{"formula": "Au2LaLi2", "sg": "I4/mmm", "case": "+1.6% biaxial strain in the (001) plane, other dimensions held", "xc": "PBEsol+D3(BJ)", "density of states within about 0.2 eV of the Fermi level [states/eV per atom]": 0.463, "energy relative to the unstrained cell [meV/atom]": 4.259, "mean in-plane stress, positive in tension [GPa]": 2.229}